According to r²SCAN+rVV10, the reaction Si-N + HBr → Si-Br + H-N of one molecule with one Si-N bond in hydrogenated amorphous silicon carbon nitride (SiCN:H) with 39 at.% H (model composition Si36N22C28H54) (one typical scissile bond of 1.76 Å, first coordination shell of the attacked Si: 1 H, 1 N, 2 C, of the leaving N: 3 Si at 106° and 117° from the bond) (remark: barely checked against measurements; the glass is a bond-switching model; probably about 0.2 eV too low, to judge by coupled cluster on molecules; the highest of 2 saddles; next to no barrier is left with zero-point energy) has an E_act with respect to the molecule's most favorable state next to the bond of 0.01 eV.